1. amorphous In-Zn-O with In:Zn = 1:1, O atom (bonded to 3 In and 1 Zn; 3.18 Å from the defect) at interstitial H (charge -1; as a hydroxyl; nearest metals In at 2.3 Å, In at 2.7 Å, Zn at 2.8 Å, In at 2.8 Å and Zn at 3.0 Å): r²SCAN (remark: not checked against measurements; a learned potential made the glass; it may ionize in a larger cell; metals trap two of the electrons, and in HSE06 such forms are almost never as stable as charge +1; includes a lasting rearrangement of the glass; without the cell's charged background, about 0.2 eV higher per unit of positive charge; with the core hole its sign may differ) O 1s binding energy shift without final-state effects, relative to the O average in the defect-free film 0.08 eV, O 1s binding energy shift in the initial-state approximation, relative to the same atom without the defect 0.14 eV
2. amorphous InGaZnO₄, O atom (bonded to 3 In and 1 Ga; 3.62 Å from the defect) at an O vacancy holding one H (charge +1; as H on metal; the missing O was bonded to 1 In, 1 Ga and 2 Zn; nearest metals Ga at 2.0 Å, Zn at 2.2 Å, Zn at 2.4 Å, In at 3.0 Å and Ga at 3.1 Å): r²SCAN (remark: not checked against measurements; a learned potential made the glass; without the cell's charged background, about 0.2 eV higher per unit of positive charge; with the core hole its sign may differ) O 1s binding energy shift without final-state effects, relative to the O average in the defect-free film 0.36 eV, O 1s binding energy shift in the initial-state approximation, relative to the same atom without the defect -0.01 eV
3. amorphous In₂O₃, O atom (bonded to 4 In; 3.63 Å from the defect) at interstitial H (charge +1; as a hydroxyl; nearest metals In at 2.7 Å, In at 2.7 Å, In at 2.8 Å, In at 3.1 Å and In at 3.3 Å): r²SCAN (remark: not checked against measurements; a learned potential made the glass; includes a lasting rearrangement of the glass; without the cell's charged background, about 0.2 eV higher per unit of positive charge; with the core hole its sign may differ) O 1s binding energy shift without final-state effects, relative to the O average in the defect-free film -0.24 eV, O 1s binding energy shift in the initial-state approximation, relative to the same atom without the defect -0.03 eV
4. amorphous In-Ga-Zn-O (In:Ga:Zn = 2:1:1), O atom (bonded to 3 In and 1 Zn; 3.24 Å from the defect) at interstitial H (charge +1; as a hydroxyl; nearest metals Zn at 2.6 Å, In at 2.6 Å, In at 2.6 Å, Zn at 3.0 Å and Ga at 3.0 Å): r²SCAN (remark: not checked against measurements; a learned potential made the glass; without the cell's charged background, about 0.2 eV higher per unit of positive charge; with the core hole its sign may differ) O 1s binding energy shift without final-state effects, relative to the O average in the defect-free film 0.10 eV, O 1s binding energy shift in the initial-state approximation, relative to the same atom without the defect 0.10 eV
5. amorphous In-Ga-O with In:Ga = 1:5, O atom (bonded to 3 Ga; 3.94 Å from the defect) at an O vacancy (charge +2; the missing O was bonded to 4 Ga; nearest metals Ga at 2.2 Å, Ga at 2.2 Å, Ga at 2.5 Å, Ga at 2.7 Å and Ga at 3.5 Å): r²SCAN (remark: not checked against measurements; a learned potential made the glass; without the cell's charged background, about 0.2 eV higher per unit of positive charge; with the core hole its sign may differ) O 1s binding energy shift without final-state effects, relative to the O average in the defect-free film -0.07 eV, O 1s binding energy shift in the initial-state approximation, relative to the same atom without the defect 0.49 eV
6. amorphous In-Ga-Zn oxide (In:Ga:Zn = 5:1:3), O atom (bonded to 3 In and 1 Zn; 2.62 Å from the defect) at an O vacancy holding two H (charge +2; as one H on metal and a hydroxyl; the missing O was bonded to 3 In and 1 Ga; nearest metals Ga at 1.8 Å, In at 2.3 Å, In at 2.3 Å, In at 2.3 Å and In at 3.5 Å): r²SCAN (remark: not checked against measurements; a learned potential made the glass; without the cell's charged background, about 0.2 eV higher per unit of positive charge; with the core hole its sign may differ) O 1s binding energy shift without final-state effects, relative to the O average in the defect-free film 0.09 eV, O 1s binding energy shift in the initial-state approximation, relative to the same atom without the defect 0.28 eV
7. amorphous In-Ga-Zn-O (In:Ga:Zn = 3:1:1), O atom (bonded to 2 In and 1 Ga; 3.99 Å from the defect) at interstitial H (charge +1; as a hydroxyl; nearest metals In at 2.5 Å, Ga at 2.6 Å, In at 2.7 Å, In at 2.7 Å and In at 2.8 Å): r²SCAN (remark: not checked against measurements; a learned potential made the glass; without the cell's charged background, about 0.2 eV higher per unit of positive charge; with the core hole its sign may differ) O 1s binding energy shift without final-state effects, relative to the O average in the defect-free film 0.34 eV, O 1s binding energy shift in the initial-state approximation, relative to the same atom without the defect 0.14 eV
8. amorphous In-Ga-Zn-O (In:Ga:Zn = 1:1:2), O atom (bonded to 2 Ga and 1 Zn; 2.97 Å from the defect) at an O vacancy holding one H (charge +1; as H on metal; the missing O was bonded to 1 In, 1 Ga and 1 Zn; nearest metals Ga at 1.6 Å, In at 2.1 Å, Zn at 2.4 Å, Zn at 3.2 Å and Zn at 3.3 Å): r²SCAN (remark: not checked against measurements; a learned potential made the glass; without the cell's charged background, about 0.2 eV higher per unit of positive charge; with the core hole its sign may differ) O 1s binding energy shift without final-state effects, relative to the O average in the defect-free film 0.19 eV, O 1s binding energy shift in the initial-state approximation, relative to the same atom without the defect 0.02 eV
9. amorphous In-Zn oxide (In:Zn = 5:1), O atom (bonded to 4 In; 3.32 Å from the defect) at an O vacancy (charge 0; the missing O was bonded to 4 In; nearest metals In at 2.0 Å, In at 2.1 Å, In at 2.3 Å, In at 2.4 Å and In at 3.5 Å): r²SCAN (remark: not checked against measurements; a learned potential made the glass; it may ionize in a larger cell; with the core hole its sign may differ) O 1s binding energy shift without final-state effects, relative to the O average in the defect-free film -0.06 eV, O 1s binding energy shift in the initial-state approximation, relative to the same atom without the defect -0.05 eV
10. amorphous In-Ga-Zn-O (In:Ga:Zn = 2:2:1), O atom (bonded to 3 In; 3.28 Å from the defect) at interstitial H (charge +1; as a hydroxyl; nearest metals Zn at 2.5 Å, Zn at 2.6 Å, Ga at 2.7 Å, In at 2.7 Å and In at 2.9 Å): r²SCAN (remark: not checked against measurements; a learned potential made the glass; without the cell's charged background, about 0.2 eV higher per unit of positive charge; with the core hole its sign may differ) O 1s binding energy shift without final-state effects, relative to the O average in the defect-free film -0.11 eV, O 1s binding energy shift in the initial-state approximation, relative to the same atom without the defect 0.04 eV
11. amorphous In-Ga-Zn-O (In:Ga:Zn = 3:1:2), O atom (neighbours Zn at 1.97 Å (which has 3 O), Zn at 2.00 Å (4 O), Zn at 2.09 Å (4 O), In at 2.10 Å (5 O); 2.43 Å from the defect) at an O vacancy (charge 0; the missing O was bonded to 2 In and 2 Zn; nearest metals Zn at 1.7 Å, In at 2.0 Å, Zn at 2.3 Å, In at 2.5 Å and In at 3.2 Å): r²SCAN (remark: not checked against measurements; a learned potential made the glass; it may ionize in a larger cell; with the core hole its sign may differ) O 1s binding energy shift without final-state effects, relative to the O average in the defect-free film 0.56 eV, O 1s binding energy shift in the initial-state approximation, relative to the same atom without the defect 0.70 eV
12. amorphous In-Ga-Zn oxide (In:Ga:Zn = 1:2:1), O atom (bonded to 3 Ga; 3.32 Å from the defect) at an O vacancy (charge 0; the missing O was bonded to 3 Ga; nearest metals Ga at 1.6 Å, Ga at 1.6 Å, Ga at 2.4 Å, Ga at 3.2 Å and Zn at 3.4 Å): r²SCAN (remark: not checked against measurements; a learned potential made the glass; with the core hole its sign may differ) O 1s binding energy shift without final-state effects, relative to the O average in the defect-free film 0.07 eV, O 1s binding energy shift in the initial-state approximation, relative to the same atom without the defect -0.34 eV
13. amorphous In-Ga-Zn-O (In:Ga:Zn = 10:1:1), O atom (bonded to 4 In; 2.57 Å from the defect) at an O vacancy holding two H (charge 0; as two H on metals; the missing O was bonded to 2 In, 1 Ga and 1 Zn; nearest metals Ga at 2.2 Å, Zn at 2.2 Å, In at 2.2 Å, In at 2.3 Å and In at 3.6 Å): r²SCAN (remark: not checked against measurements; a learned potential made the glass; with the core hole its sign may differ) O 1s binding energy shift without final-state effects, relative to the O average in the defect-free film 0.27 eV, O 1s binding energy shift in the initial-state approximation, relative to the same atom without the defect -0.21 eV
14. amorphous In-Ga-Zn oxide (In:Ga:Zn = 1:1:4), O atom (of a hydroxyl; neighbours Ga at 1.94 Å (which has 5 O), Zn at 2.03 Å (4 O); H at 0.968 Å; 0.97 Å from the defect) at interstitial H (charge +1; as a hydroxyl; nearest metals Ga at 2.5 Å, Zn at 2.5 Å, Zn at 2.6 Å, Zn at 2.7 Å and In at 2.8 Å): r²SCAN (remark: not checked against measurements; a learned potential made the glass; without the cell's charged background, about 0.2 eV higher per unit of positive charge; with the core hole its sign may differ) O 1s binding energy shift without final-state effects, relative to the O average in the defect-free film 0.93 eV, O 1s binding energy shift in the initial-state approximation, relative to the same atom without the defect 1.22 eV
15. amorphous In-Ga-Zn oxide (In:Ga:Zn = 2:1:2), O atom (bonded to 2 Ga and 1 Zn; 3.26 Å from the defect) at interstitial H (charge +1; as a hydroxyl; nearest metals Ga at 2.3 Å, Ga at 2.5 Å, Zn at 2.7 Å, Ga at 3.3 Å and In at 3.3 Å): r²SCAN (remark: not checked against measurements; a learned potential made the glass; includes a lasting rearrangement of the glass; without the cell's charged background, about 0.2 eV higher per unit of positive charge; with the core hole its sign may differ) O 1s binding energy shift without final-state effects, relative to the O average in the defect-free film 0.20 eV, O 1s binding energy shift in the initial-state approximation, relative to the same atom without the defect 0.29 eV
16. amorphous In-Ga-Zn oxide (In:Ga:Zn = 1:3:6), O atom (bonded to 1 In and 2 Ga; to 1 In, 2 Ga and 1 Zn without the defect; 3.49 Å from the defect) at an O vacancy (charge +2; the missing O was bonded to 1 Ga and 3 Zn; nearest metals Ga at 2.1 Å, Zn at 2.4 Å, Zn at 2.4 Å, Zn at 2.6 Å and Zn at 2.9 Å): r²SCAN (remark: not checked against measurements; a learned potential made the glass; includes a lasting rearrangement of the glass; without the cell's charged background, about 0.2 eV higher per unit of positive charge; with the core hole its sign may differ) O 1s binding energy shift without final-state effects, relative to the O average in the defect-free film -0.64 eV, O 1s binding energy shift in the initial-state approximation, relative to the same atom without the defect -0.57 eV
17. amorphous In-Ga-Zn oxide (In:Ga:Zn = 2:1:3), O atom (bonded to 2 In and 2 Zn; 3.52 Å from the defect) at an O vacancy (charge 0; the missing O was bonded to 2 In and 2 Zn; nearest metals Zn at 1.6 Å, In at 1.7 Å, In at 2.4 Å, Zn at 2.4 Å and Zn at 3.7 Å): r²SCAN (remark: not checked against measurements; a learned potential made the glass; with the core hole its sign may differ) O 1s binding energy shift without final-state effects, relative to the O average in the defect-free film -0.47 eV, O 1s binding energy shift in the initial-state approximation, relative to the same atom without the defect -0.36 eV
18. amorphous In-Zn-O with In:Zn = 1:2, O atom (bonded to 1 In and 3 Zn; 3.67 Å from the defect) at an O vacancy (charge +2; the missing O was bonded to 3 In and 2 Zn; nearest metals Zn at 2.2 Å, In at 2.4 Å, In at 2.4 Å, Zn at 2.4 Å and In at 2.6 Å): r²SCAN (remark: not checked against measurements; a learned potential made the glass; without the cell's charged background, about 0.2 eV higher per unit of positive charge; with the core hole its sign may differ) O 1s binding energy shift without final-state effects, relative to the O average in the defect-free film -0.06 eV, O 1s binding energy shift in the initial-state approximation, relative to the same atom without the defect 0.10 eV